First-principles data

cubic Ga$_{7}$AlAs$_{8}$ in F$\bar{4}$3m, No. 216, Br on the As site, ordered alloy, 16e, Ga×4 at 2.46 Å on average / DD-RSH-CAM / distance between Br and its nearest neighbor Ga in the +1 charge state 2.72 Å / Δr(Br) from the lattice site, q = +1 0.05 Å
fluorinated m-HfO$_{2}$($\bar{1}$11) slab with 18.3 F atoms per nm² of surface, C atom (bonded to 3 H and Al; one of 2 alike) of intact adsorbed AlMe2Cl, 0.76 nm⁻² coverage / r2SCAN ΔSCF on r2SCAN+rVV10 geometries (remark: its lab check passed, but had no case like this; the surface is metastable, as it has a lower form; a bond of the surface opens) / C 1s core-level binding energy (CLBE, from the surface's pre-adsorption vacuum level, aligned to one measured peak) 288.84 eV
monoclinic ZrO2 in P21/c, C on O's site next to N on O's site, charge 0, spin 1/2, on the O site with 4 Zr at a mean 2.21 Å and the O site with 3 Zr at a mean 2.09 Å, about C1 symmetry, nucleus: Zr with 5 O at 2.03 to 2.46 Å, 1 C at 2.13 Å and 1 N at 2.15 Å, 2.15 Å from the atom with the most spin / HSE06 (remark: this charge is never the stable one; the isotropic part is numerically unsure by about 3 MHz; the isotropic part lacks core polarization) / zirconium-91 principal hyperfine coupling (smallest in magnitude) 8.95 MHz / intermediate-magnitude principal value of the ⁹¹Zr hyperfine tensor 10.3 MHz / largest-magnitude principal value of the ⁹¹Zr hyperfine tensor 11.4 MHz
OH⁻-mediated Hf–O bond scission in the HfO$_{2}$ model cluster HfF$_{3}$-OHf(OH)$_{3}$ in water, 3 more waters included explicitly, 1 mol dm⁻³ etchant, proceeds by hydrolysis / r2SCAN-D4/SMD//B3LYP-D4 (remark: this method missed its lab check; includes the metal's uptake of water; the metal may hold too few waters; forms with a further bridge, which can be much lower, were left out) / free energy of the pre-reaction complex with respect to the isolated reactants at 25 °C -179.1 kJ/mol / Gibbs energy of the activated complex for hafnium–oxygen bond rupture minus that of the isolated reactants at 25 °C -116.2 kJ/mol / relative Gibbs energy of the post-reaction complex (25 °C, separated reactants as zero) -137.2 kJ/mol
reaction S(O)$_{2}$(OH)(OOH) + SiH$_{3}$(GeH$_{3}$) → H$_{2}$SO$_{4}$ + SiH$_{3}$(OGeH$_{3}$) in aqueous solution, solutes in molecular (undissociated) form, 1 M in pure water, implicit solvation only / PBE0-D3(BJ)/SMD//B3LYP-D4 (remark: checked against only a few measurements) / ΔG at 25 °C -427.8 kJ/mol
β-Si3N4(0001) with 6.0 NH2 and 6.0 NH per nm², etch step (*N)SiF3 + HF(g) → *NH + SiF4(g) (HF breaking the last Si-N back bond; once the site has reacted with 2 HF; the site also has a dative bond), 1.50 nm² cell / ωB97M-V//r2SCAN+rVV10 (remark: not checked against measurements; other bonds change too; the by-product is still bonded; the reference surface relaxed to a lower form) / E(adsorbed products) − E(separated reactants) -1.35 eV / E$_{des}$ of the gaseous product 0.81 eV
amorphous In-Ga oxide (In:Ga = 2:1), In atom (with a share of the trapped electrons; neighbours O at 2.12, 2.19, 2.20 and 2.27 Å; nearest metal In at 2.77 Å; 3.79 Å from the defect) at interstitial H (charge -1; as a hydroxyl; nearest metals In at 2.4 Å, In at 2.5 Å, In at 2.5 Å, In at 2.6 Å and Ga at 3.0 Å) / r2SCAN (remark: a learned potential made the glass; metals trap two of the electrons, and in HSE06 such forms are almost never as stable as charge +1; includes a lasting rearrangement of the glass) / n$_{s}$(defect) − n$_{s}$(no defect) within the same atom's sphere 0.15
hafnium-doped InAs (F-43m) with a dopant concentration of 5.6×10²⁰ atoms/cm³ (3.12% of the indium replaced), ordered neutral dopants, r2SCAN+rVV10 lattice parameters of the pristine host, spin-orbit coupling neglected / LAK on r2SCAN geometries (remark: not checked against measurements; dopant states pin the Fermi level, so the carrier count is an estimate) / centroid of the lowest majority-spin Hf d-derived conduction-band level above the VBM 1.69 eV / bottom of the lowest Hf d level in the majority-spin channel of the conduction band, relative to the valence band maximum 1.61 eV / top of the lowest Hf d level in the majority-spin channel of the conduction band above the valence band maximum 1.80 eV / occupancy of the lowest majority-spin Hf d resonance in the conduction band 30 % / Hf contribution to the lowest Hf d level in the conduction band, majority-spin channel 58 %
amorphous indium zinc oxide with an atomic In:Zn ratio of 5:1, O atom (bonded to 3 In; 3.92 Å from the defect) at interstitial H (charge -1; as H on metal; nearest metals In at 1.8 Å, In at 2.2 Å, In at 2.8 Å, In at 3.0 Å and In at 3.3 Å) / r2SCAN (remark: such values missed their lab check; a learned potential made the glass; the structure isn't a minimum in HSE06; usually not the lowest form at this charge) / ¹⁷O NMR quadrupolar coupling parameter C_Q 2.84 MHz / EFG asymmetry parameter η 0.79
Ag in Fm-3m, Sn on Ag's site at the coherent twin boundary on (111) / r2SCAN (VASP) / relaxation volume far from the fault 0.8 Å3
heavily carbon-doped BP (F-43m, 2.7×10²¹ dopant atoms/cm³ on 6.25% of the boron sites), periodic charge-neutral doping, pristine r2SCAN lattice constants, SOC not included / r2SCAN (remark: not checked against measurements) / Fermi energy referenced to the CBM (RBA, dopant-free host, same electron density) 0.468 eV / Fermi-level DOS of the undoped crystal in the rigid-band approximation (RBA) at the same electron density n 9.4e+21 per eV per cm³
clean ZrN(100) surface, etch step *Zr + *NH2 + HCl(g) → *Zr-Cl + NH3(g) (HCl turning NH2 into NH3; once the site has reacted with 2 HCl), 1.36 nm² supercell / RPBE//r2SCAN+rVV10 (remark: not checked against measurements; other bonds change too) / energy of reaction at the most favorable site found, from isolated reactants to desorbed products -1.25 eV
gas-phase ligand-exchange reaction Pt(CH$_{2}$CHCH$_{2}$)$_{2}$ + BH$_{3}$ → PtH(CH$_{2}$CHCH$_{2}$) + BH$_{2}$CH$_{2}$CHCH$_{2}$ / ωB97M-V//ωB97X-D3(BJ) (remark: not checked against measurements) / relative enthalpy ΔH of the singlet TS in step 1 of 2 at 298 K (separated reactants as zero) 8.0 kJ/mol
trigonal niobium subnitride in P$\bar{3}$1m, No. 162, F bound to the Nb vacancy, F uptake from HF with H$_{2}$ evolution, at a site bordered by 3 Nb and 3 N, counting the cost of creating the vacancy by moving one Nb to its elemental phase / RPBE on rescaled r2SCAN geometries (remark: not checked against measurements) / E$_{sol}$ (no ZPE) 2.87 eV / energy of solution corrected for zero-point vibrations using r2SCAN frequencies 2.82 eV
reaction Al(N(CH3)2)3* + Ni(tmeda)Cl2* → Al(N(CH3)2)3Cl* + Ni(tmeda)Cl* on Al-terminated Ni2Al3(10-11), tmeda: tetramethylethylenediamine / harmonic transition-state theory on r2SCAN+rVV10//rev-vdW-DF2 (remark: the same calculation in rev-vdW-DF2 missed its lab check on barriers; only an estimate, as no saddle converged) / log10(k$_{f}$/s⁻¹) at 200 °C, per site at unit coverages -37.4 / log10(k$_{f}$/s⁻¹) at 300 °C, per site at unit coverages -28.9 / log10(k$_{f}$/s⁻¹) at 400 °C, per site at unit coverages -23.0 / log10 of the reverse reaction rate per site in s⁻¹ at unit coverages and 300 °C -29.2
amorphous indium zinc oxide with an atomic In:Zn ratio of 1:2, Zn atom (bonded to 4 O at 1.95 to 1.99 Å), quenched structure 4, no defects / r2SCAN with semicore states (remark: such values missed their lab check; a learned potential made the glass) / ⁶⁷Zn NMR quadrupolar coupling parameter C_Q 8.1 MHz
amorphous indium zinc oxide with an atomic In:Zn ratio of 1:5, Zn atom (bonded to 4 O; 3.94 Å from the defect) at an O vacancy holding one H (charge -1; as H on metal; the missing O was bonded to 2 In and 2 Zn; nearest metals Zn at 1.8 Å, Zn at 2.0 Å, In at 2.3 Å, In at 2.7 Å and Zn at 3.4 Å) / HSE06 on r2SCAN geometries (remark: such values missed their lab check; a learned potential made the glass; it may ionize in a larger cell; metals trap two of the electrons, and in HSE06 such forms are almost never as stable as charge +1) / ⁶⁷Zn NMR quadrupolar coupling parameter C_Q -15.7 MHz
wurtzite AlN with Zn on 16.7% of the cation sites and Si on 16.7% of the cation sites, (0001) film at 0% biaxial strain, one quasi-random Al32Zn8Si8N48 cell, uniform polarization reversal through the layered hexagonal structure / r2SCAN (remark: the same calculation in r2SCAN+rVV10 missed its lab check; real films switch at far lower fields) / theoretical intrinsic coercivity from the steepest slope of the polarization-reversal path, forward 42.2 MV/cm / ideal coercive field from the steepest point of the switching energy profile, backward 42.9 MV/cm
diamond(100)-(2×1), with one H on each dimer atom, etch step (*C)2(*CH)CH + H2O2(g) → (*C)2CH(OH) + *CH(OH) (H2O2 breaking the C-C dimer bond), 1.01 nm² cell / r2SCAN+rVV10 (remark: not checked against measurements) / energy of the product relative to the separated reactants -0.19 eV / ΔE (separated reactants → product, best site) -0.56 eV
Re_2/1T-SnS$_{2}$ (monolayer), best structure found, including reacted configurations / rev-vdW-DF2 (remark: the same calculation in r2SCAN+rVV10 missed its lab check; it reacts with the surface, and a lower structure may well be missing) / E/atom above the bulk metal 1.78 eV / E$_{b}$ = (E$_{slab}$ + n E$_{atom}$ − E$_{cluster}$/slab)/n 6.30 eV
Ta(NtBu)(NEt2)3 adsorbed on Si0.5Ge0.5(100)-(2×1), with one Cl on each dimer atom, molecular adsorbate, areal density 0.41 nm⁻² / RPBE-D3//r2SCAN+rVV10 (remark: not checked against measurements; the gap nearly closes, so it's sensitive to the cell and method; one random arrangement of the alloy) / binding energy to the surface (negative if bound) -0.66 eV
cubic ruthenium monoaluminide in Pm$\bar{3}$m, No. 221, Ir diffusion by exchange with a vacancy, replacing aluminum, with an aluminum-site vacancy as its partner / PBEsol on r2SCAN geometries (remark: not checked against measurements; the vacancy wasn't relaxed in its final electronic state; in the lowest pair an atom of Ru has filled the Al vacancy and left its own site empty) / E$_{b}$(solute–vacancy), with E$_{b}$ > 0 for attraction 1.01 eV
amorphous indium gallium oxide with an atomic In:Ga ratio of 1:5, O atom (bonded to 1 In and 2 Ga; 3.04 Å from the defect) at interstitial H (charge +1; as a hydroxyl; nearest metals Ga at 2.4 Å, Ga at 2.5 Å, Ga at 2.7 Å, Ga at 2.7 Å and In at 3.5 Å) / r2SCAN (remark: such values missed their lab check; a learned potential made the glass; includes a lasting rearrangement of the glass) / ¹⁷O NMR quadrupolar coupling parameter C_Q 4.46 MHz / EFG asymmetry parameter η 0.12
cubic titanium(III) nitride in Fm$\bar{3}$m, No. 225, constant hydrostatic P = 8 GPa, tension ∥ [111], other σ$_{ij}$ relaxed, σ and ε referenced to the state under P alone / r2SCAN (remark: past the first instability in r2SCAN) / volumetric strain at a tensile strain of 17.5% 9.9 %